When the reaction O-H* + HfCp(NMe2)3 → O-Hf(C5H5)(NMe2)2* + HNMe2 (HfCp(NMe2)3 = (cyclopentadienyl)tris(dimethylamido)hafnium) at a full inhibitor layer of bis(dimethylamino)dimethylsilane (bound by SiMe2(NMe2)2 + H* → SiC4H12N* + C2H7N; 1.7 per nm²), less one molecule per cell, on OH-terminated amorphous HfO₂ (6.7 OH nm⁻²) (in-plane cell area 1.19 nm², pressure of the gas 10 Pa) is calculated with transition-state theory on r2SCAN+rVV10 (remark: not checked against measurements; from a constrained structure, not a true saddle; one patch of a glass that a learned potential made; with estimated vibrations), the Arrhenius activation energy of the surface reaction starting from the adsorbed state at 250 °C is 0.46 eV, the log10 of the pre-exponential factor for the reaction from the adsorbed state in s⁻¹ at 250 °C is 8.1, the log10 of the surface reaction rate constant relative to the adsorbed state, k in s⁻¹, T = 250 °C is 3.7, the log10(k_−1/s⁻¹) for the reverse step at 250 °C is 9.4 and the log10 of the reactive sticking probability at 250 °C is -2.7.
When the reaction butanal → C4H8O* (in which the surface's O-Si bond parts) on OH-terminated amorphous SiO₂ (4.1 OH nm⁻²) (in-plane cell area 1.45 nm², pressure of the gas 10 Pa) is calculated with transition-state theory on HSE06-D3(BJ)//r2SCAN+rVV10 (remark: r2SCAN+rVV10 missed its lab check on sticking probabilities; one patch of a glass that a learned potential made; the slab has a lower form; with estimated vibrations), the Arrhenius activation energy of the surface reaction starting from the adsorbed state at 250 °C is 2.06 eV, the log10 of the surface reaction rate constant relative to the adsorbed state, k in s⁻¹, T = 250 °C is -7.8, the log10(k_−1/s⁻¹) for the reverse step at 250 °C is -9.9 and the log10 of the reactive sticking probability at 250 °C is -15.0.
We ran transition-state theory on r2SCAN+rVV10 on the reaction OH* + aniline → NHPh* + H2O on β-Si3N4(0001) with 6.0 OH and 6.0 NH per nm² (1.50 nm² cell, gas at 10 Pa) (remark: this method missed its lab check on sticking probabilities; the slab has a lower form) and found that its Arrhenius activation energy of the surface reaction starting from the adsorbed state at 250 °C is 2.55 eV, its log10 of the pre-exponential factor for the reaction from the adsorbed state in s⁻¹ at 250 °C is 11.7, its log10 of the surface reaction rate constant relative to the adsorbed state, k in s⁻¹, T = 250 °C is -12.9, its log10(k_−1/s⁻¹) for the reverse step at 250 °C is -2.9 and its log10 of the reactive sticking probability at 250 °C is -23.6.
We ran transition-state theory on HSE06-D3(BJ)//r2SCAN+rVV10 on the reaction O-H* + MoO2Cl2 → O-MoO2Cl* + HCl at a full inhibitor layer of trichloro(propyl)silane (bound by Si(nPr)Cl3 + H* → SiC3H7Cl2* + HCl; 2.7 per nm²), less one molecule per cell, on OH-terminated amorphous Al₂O₃ (7.2 OH nm⁻²) (in-plane cell area 1.11 nm², pressure of the gas 10 Pa) (remark: not checked against measurements; a higher saddle may lie on the way; one patch of a glass that a learned potential made; the slab has a lower form; with estimated vibrations) and found that its Arrhenius activation energy of the surface reaction starting from the adsorbed state at 400 °C is 0.80 eV, its log10 of the surface reaction rate constant relative to the adsorbed state, k in s⁻¹, T = 400 °C is 7.2, its log10(k_−1/s⁻¹) for the reverse step at 400 °C is 8.3 and its log10 of the reactive sticking probability at 400 °C is -1.5.
We ran transition-state theory on optB88-vdW//r2SCAN+rVV10 on the reaction nPrCOOH → C4H7O2* + H* (by O-H scission; nPrCOOH = butanoic acid) on Ru (0001), bare (in-plane cell area 1.01 nm², pressure of the gas 10 Pa) (remark: r2SCAN+rVV10 missed its lab check on sticking probabilities; with estimated vibrations) and found that its Arrhenius activation energy of the surface reaction starting from the adsorbed state at 250 °C is 0.25 eV, its log10 of the surface reaction rate constant relative to the adsorbed state, k in s⁻¹, T = 250 °C is 10.6, its log10(k_−1/s⁻¹) for the reverse step at 250 °C is 0.9 and its log10 of the reactive sticking probability at 250 °C is 0.0.
We ran transition-state theory on rev-vdW-DF2//r2SCAN+rVV10 on the reaction Mo(NtBu)2(NMe2)2 → Mo(NtBu)2(NMe2)* + NMe2* (Mo(NtBu)2(NMe2)2 = bis(tert-butylimido)bis(dimethylamido)molybdenum) on pristine TiN(100) (in-plane cell area 1.78 nm², pressure of the gas 10 Pa) (remark: this method missed its lab check on sticking probabilities) and found that its Arrhenius activation energy of the surface reaction starting from the adsorbed state at 250 °C is 1.29 eV, its log10 of the surface reaction rate constant relative to the adsorbed state, k in s⁻¹, T = 250 °C is 1.2, its log10(k_−1/s⁻¹) for the reverse step at 250 °C is 0.8 and its log10 of the forward turnover frequency in s⁻¹ at 250 °C, neglecting the reverse reaction is 1.2.
When the reaction Ru(tmm)(CO)3 → Ru(tmm)(CO)2* + CO* (Ru(tmm)(CO)3 = tricarbonyl(trimethylenemethane)ruthenium) at a full inhibitor layer of acetic acid (bound by AcOH → C2H3O2* + ½ H2; 7.4 per nm²), less one molecule per cell, on W (110), bare (in-plane cell area 1.48 nm², pressure of the gas 10 Pa) is calculated with transition-state theory on optB88-vdW//r2SCAN+rVV10 (remark: not checked against measurements; a lower path may exist; an unconfirmed saddle; the inhibitors move aside, over an unknown barrier; with estimated vibrations), the Arrhenius activation energy of the surface reaction starting from the adsorbed state at 250 °C is 2.08 eV, the log10 of the surface reaction rate constant relative to the adsorbed state, k in s⁻¹, T = 250 °C is -9.6, the log10(k_−1/s⁻¹) for the reverse step at 250 °C is -7.6 and the log10 of the reactive sticking probability at 250 °C is -24.3.